Simulation summary

- a-C:H with a hydrogen content of 36 at.% (simulation cell C96H54), reaction C=C + NH3 → C(NH2)-CH of one molecule with one C=C bond, at one 1.32 Å bond picked as typical, with the attacked C bonded to 3 C, and the double bond's other C to 3 C at angles of 116° and 126° to the bond: r2SCAN+rVV10 (remark: not checked against measurements; the glass is a bond-switching model) pre-reactive complex energy relative to the separated reactants (free molecule and empty glass) -0.47 eV
- Sr-doped antipolar orthorhombic Pbca Hf0.5Zr0.5O2 with 3.12% Sr on the cation sites and 1.56% charge-compensating O vacancies on the O sites, clamped to the polar phase's (001) plane at -1% biaxial strain, in its own lowest orientation, one quasi-random Zr16Hf15SrO63 cell: GGA-PBEsol (remark: not checked against measurements) energy above the polar Pca2_1 film -17.8 meV per formula unit
- w-AlN, zirconium-boron pair (Zr_Al–B_Al), charge 0, spin 1/2, about C1 symmetry, nucleus: Zr with 5 N at 2.08 to 2.77 Å, part of the defect and with the most spin: PBEsol on HSE06 geometries (remark: hardly checked against measurements for such a metal; much of the isotropic part may be the PAW potential's error; the isotropic part is numerically unsure by about 3 MHz; the orbital term is left out, and may be large; the isotropic part lacks core polarization) ⁹¹Zr Fermi contact term A_iso 34.9 MHz
- adsorbate-free In2O3(111) in the bixbyite structure, surface In atom (bonded to 5 O, and to F of the adsorbate; 1.2 Å below the adsorbate-free surface's top heavy atom; one of 2 alike) beside reacted WF6 (split into F5W (on In and O) and F (on In)), coverage 0.56 per nm²: HSE06 ΔSCF on r2SCAN+rVV10 geometries (remark: its lab check passed, but had no case like this; other products may be lower) In 3d5/2 chemical shift referenced to the substrate's own In 3d5/2 line 0.23 eV
- a-In–Ga–Zn–O with cation ratio In:Ga:Zn = 1:1:4, Zn atom (neighbours O at 1.88, 1.89 and 1.91 Å; nearest metal Zn at 2.87 Å; 2.3 Å from the defect) at an O vacancy holding one H (charge 0; as H on metal; the missing O was bonded to 1 Ga and 2 Zn; nearest metals Ga at 1.9 Å, Zn at 2.0 Å, Zn at 2.3 Å, In at 2.8 Å and Zn at 3.5 Å): LAK on r2SCAN geometries (remark: not checked against measurements; a learned potential made the glass; it may ionize in a larger cell; the isotropic part lacks core polarization; this form is never the stable one in HSE06) ⁶⁷Zn Fermi contact coupling constant 10.2 MHz, ⁶⁷Zn hyperfine coupling A_xx (smallest-magnitude principal value) 8.5 MHz, zinc-67 principal hyperfine parameter A of intermediate magnitude 9.3 MHz, ⁶⁷Zn hyperfine principal value (largest in magnitude) 12.7 MHz
- interfacial Mn replacing Al in the CSL-matched Al3Sc/3C-SiC (111)/(111) interface with Si-terminated 3C-SiC, one solute atom per 1.16 nm², matched at 4:13 surface cells, rotated by 13.9°, SiC strained by 4.1% and 4.1%: RPBE (remark: the same calculation in r2SCAN missed its lab check; an idealized interface, with no sites tried inside the SiC; the conductor would break within itself first) free-surface minus interface segregation energy per solute atom (Rice-Wang, negative = embrittling), with the solute on the Al3Sc fracture surface 0.58 eV
- Pb_Te in free-standing monolayer 2H-MoTe2: HSE (remark: a lower bound, as the guest's own compounds aren't counted; not checked against measurements) neutral dopant formation energy in Mo-rich conditions with fcc Pb as the dopant reference 1.56 eV, neutral dopant formation energy in Te-rich conditions with fcc Pb as the dopant reference 2.06 eV
- cubic Y2O3, interstitial nickel: r²SCAN (remark: may be far off, from a poor partition) QTAIM charge of the Ni atom with the defect in the +4 charge state 1.37 e, QTAIM charge of the Ni atom with the defect in the +3 charge state 1.22 e, QTAIM charge of the Ni atom with the defect in the +2 charge state 1.06 e, QTAIM charge of the Ni atom with the defect in the +1 charge state 0.56 e, QTAIM charge of the Ni atom with the defect in the 0 charge state 0.04 e, QTAIM charge of the Ni atom with the defect in the -1 charge state -0.33 e
- aqueous H2O2 oxidizing the Si-Si bond of the silicon model cluster SiH3-SiH3, 2 further explicit waters, etchant at 1 mol/L, multistep oxidation: LC-ωPBE-D3(BJ)/SMD//B3LYP-D4 (remark: this method missed its lab check) G(reactant complex) − G(separated reactants) at 25 °C 28.9 kJ mol⁻¹, Gibbs free energy of the first transition state (Si-O bond formation) relative to the separated reactants at 25 °C 123.2 kJ mol⁻¹, Gibbs energy change on forming the intermediate (bond not yet broken) from the isolated reactants at 25 °C 117.5 kJ mol⁻¹, ΔG‡ of TS2 measured from the separated reactants at 25 °C (Si–O formation with Si–Si and O–O scission) 132.2 kJ mol⁻¹, G_rel of the product complex (25 °C, reference: infinitely separated reactants) -468.8 kJ mol⁻¹
- bare β-Ga2O3(010), surface Ga atom (bonded to 3 O, and to N of the adsorbate; level with the adsorbate-free surface's top heavy atom; one of 2 alike) beside the adsorbed product of the step Hf(NMe2)4 → Hf(NMe2)3* + NMe2*, coverage 0.73 per nm²: r2SCAN+rVV10 (remark: the surface is metastable, as it has a lower form; the product may have lower forms) d_min(Ga–O) 1.78 Å, d_max(Ga–O) 1.89 Å, d(Ga–N_ads) 2.02 Å
- AlCl3 adsorbed on Al-terminated RuAl(100) precovered with 2.5 acac per nm², 1.61 nm² cell, acac: acetylacetonate: r2SCAN+rVV10//rev-vdW-DF2 (remark: the same calculation in rev-vdW-DF2 missed its lab check on clean surfaces) adsorption energy (negative values indicate binding) -3.16 eV
- Pd2Si [P-62m], substitutional titanium impurity at the palladium site, the lowest of the inequivalent sites, rich limits set by the pure elements or spontaneous vacancies, ignoring other compounds: PBEsol on r2SCAN geometries (remark: not checked against measurements) defect formation energy of dissolved Ti, Pd-rich chemical potentials, bulk Ti reference 0.18 eV, defect formation energy of dissolved Ti, Si-rich chemical potentials, bulk Ti reference -0.97 eV
- bare Cu(111) surface, C atom (in CO; bonded to O, and to 3 Cu of the surface) of the adsorbed product of the step CoCp(CO)2 → Co(C5H5)(CO)* + CO*, coverage 1.14 per nm²: r2SCAN on r2SCAN+rVV10 geometries (remark: not fully relaxed in its magnetic state; the product may have lower forms) ground-state Bader charge of C 0.72 e, Bader charge on C in the core-hole state, including the charge of the hole -0.01 e, ΔN_Bader of the adsorbate (core-hole state minus ground state, overestimates charge transfer) 1.19
- interstitial hydrogen in low-density amorphous InGaZnO4 (4.75 g/cm³), mean over sites: DD-PBE0 + transition-state theory with r2SCAN prefactors (remark: a learned potential made the glass; not checked against measurements; in r2SCAN it would probably ionise first at some sites; a larger cell would probably lower r2SCAN's barrier at some sites) log10 k_hop(100 °C) in s⁻¹, minimum-E_a transfer of H from a metal cation to a lattice oxygen giving OH, charge state -1 -2.8, log10 k_hop(250 °C) in s⁻¹, minimum-E_a transfer of H from a metal cation to a lattice oxygen giving OH, charge state -1 1.8
- Ru [P63/mmc], B-H pair (interstitial B and interstitial H), 96-site supercell, 4.70 Å apart, sharing no host neighbours, B beside 6 Ru, H beside 6 Ru: r²SCAN (remark: not checked against measurements) binding energy (positive for attraction) -0.015 eV
- bare NiSi(010), in the setting Pnma, whose b is the shortest axis, surface Ni atom (bonded to 5 Si, and to Ti of the adsorbate; 0.1 Å below the adsorbate-free surface's top heavy atom) beside reacted TiBr4 (split into Br3Ti (on Ni and Si) and Br (on Si)), coverage 0.89 per nm²: PBEsol ΔSCF on r2SCAN+rVV10 geometries (remark: its lab check passed, but had no case like this; the thin slab distorts; the surface is metastable, as it has a lower form; other products may be lower) Ni 2p3/2 chemical shift referenced to the substrate's own Ni 2p3/2 line -0.28 eV
- aminated monoclinic HfO2(001), with 3.8 bridging NH2 and 3.8 bridging OH per nm², F atom (in F5Mo; bonded to Mo; F-Mo 1.88 Å; one of 4 alike) of reacted MoF6 (split into F5Mo (on O) and F (on Hf)), coverage 0.95 per nm²: HSE06 ΔSCF on r2SCAN+rVV10 geometries (remark: not checked against measurements; the surface is metastable, as it has a lower form; other products may be lower) F 1s binding energy minus that of F bonded to Mo in gaseous MoF6 -3.76 eV
- α-Ge, bismuth-vacancy complex (V_Ge–Bi_Ge), at the measured lattice, charge 0, spin 1/2, about Cs symmetry, nucleus: Ge with 4 Ge at 2.45 to 2.46 Å, 4.18 Å from the atom with the most spin, mean of 2 alike: DD-PBE0 on HSE06 geometries (remark: probably depends on the cell's size; sensitive to the k-mesh; rough, as it's sensitive to the k-mesh; the isotropic part lacks core polarization) isotropic hyperfine coupling A_iso of the ⁷³Ge nucleus -3.02 MHz, uniaxial part (A∥ − A_iso)/2 of the Ge-73 hyperfine tensor -1.76 MHz
- NbN [P-6m2], vacancy-mediated gallium diffusion, on N's site, paired with a vacancy of N: RPBE on r2SCAN geometries (remark: not checked against measurements) solute–vacancy binding enthalpy at 0 K (positive when the pair is bound) 0.49 eV
- reaction Sc(Me-amd)Cp2* → Sc(CH3NC(CH3)NCH2)Cp2* + H* on Al/Sc-terminated Al3Sc(111) precovered with 3.4 C2H5 per nm², 2.03 nm² cell, Me-amd: N,N'-dimethylacetamidinate: rev-vdW-DF2 (remark: this method missed its lab check on clean surfaces' barriers; it binds differently on the clean surface) coverage-induced shift of the transition-state energy from its clean-surface value, both relative to the gas phase 0.50 eV
- wurtzite AlN co-doped with Ca (16.7% of cation sites) and Ti (16.7% of cation sites), (0001) film at -2% biaxial strain, one quasi-random Al32Ca8Ti8N48 cell, lowest unconstrained path found for polarization reversal in 48 formula units: LDA (remark: not checked against measurements) ferroelectric switching barrier 63.4 meV per formula unit
- amorphous ternary oxide containing indium and zinc in a mole ratio of 1 to 5, nearest metal to an H on metal at an O vacancy holding two H (charge 0): r2SCAN ΔSCF (remark: not checked against measurements; a learned potential made the glass) Zn 2p BE shift vs. the defect-free film's Zn mean (average of 10 Zn sites) 0.24 eV, ΔE_B(Zn 2p) relative to the Zn average in the defect-free film (minimum of 10 Zn sites) -0.22 eV, highest Zn 2p core-level shift among 10 Zn sites, relative to the mean Zn 2p binding energy of the defect-free film 0.96 eV, Zn 2p binding energy shift scatter (1σ, 10 sites where the selected atom is Zn) 0.35 eV
- As dangling bond (backed by two Ga and one As) with O in place of the As near the interface of Al2O3 on As-terminated GaAs(001), 1.2 Å into the GaAs from interface 2, the lower As-terminated (001) face of GaAs against Al2O3: TASK (remark: one site in one model; one charge is only metastable; the defect moves or rebonds away from this site; a nearby site is lower; a lower state of another sort isn't counted; includes a wider rearrangement of the stack; the same calculation in HSE06 missed its lab check) thermodynamic charge transition level ε(+1/0) referenced to the GaAs valence band maximum -0.06 eV
- the transition state of the gas-phase ligand exchange WO(CH3)Cl3 + Al(CH3)3 → WO(CH3)2Cl2 + Al(CH3)2Cl, singlet path, step 2 of 2: ωB97X-D3(BJ) magnitude of the imaginary vibrational frequency 68 cm⁻¹, Hirshfeld partial charge summed over the first reactant's atoms -0.06 e